DFT results

| formula | symmetry | system | method | remark | defect formation energy [eV] |
|---|---|---|---|---|---|
| CaSiF6 (calcium hexafluorosilicate) | Fm-3m, cubic | V_Si×, 32-atom supercell, elemental reference states | MACE-MPA-0 (machine-learned potential) | - | 21.1 |
| Pb3SnS4 | Pmm2, orthorhombic | Sn_i×, 32-atom supercell, elemental reference states | vdW-DF-cx | doubtful: it includes the strain energy of another functional's geometry | 3.2 |
| ordered AlTa0.5Nb0.5O4 | Cm, monoclinic | He_i×, 36-atom supercell, elemental reference states | r2SCAN | - | 0.2 |
| LiTcF6 | Fm-3m, cubic | V_Tc×, 32-atom supercell, elemental reference states | r2SCAN+rVV10 | - | 17.7 |
| HfIrRhSn | I-4m2, tetragonal | V_Ir×, 32-atom supercell, elemental reference states | PBEsol | - | 1.4 |
| Fe2Co | I4/mmm, tetragonal | V_Co×, supercell size: 27 atoms, chemical potential limit: Co-rich | r2SCAN | - | 2.3 |
| ordered W0.5Mo0.5SeTe | Pmm2, orthorhombic | V_Te× (next to 3 Mo), 24-atom supercell, elemental reference states | rVV10 | - | 2.6 |
| Ti3NbPt12 | P4/mmm | neutral Ti vacancy (site 1 of 2), 32-atom cell, from the pure elements | AM05 | doubtful: it includes the strain energy of another functional's geometry | 3.5 |